{"formula": "NbTa6C7", "sg": "R-3m", "xc": "SCAN", "volume [Å³ per atom]": 11.0}
{"formula": "TiN", "case": "fixed HfN cell", "xc": "PBE", "remark": "without LO-TO splitting", "highest zone-center phonon [cm⁻¹]": 283}